| Compound | Symmetry | Case | Method | Remark | Transition level above valence band (+1/0) [eV] | Transition level below conduction band (+1/0) [eV] |
|---|---|---|---|---|---|---|
| half-Heusler NbRuSb | F-43m | selenium substitutional on antimony (SeSb) | r²SCAN with HSE06 band edges | further charges may be stable | 1.01 | 0.00 |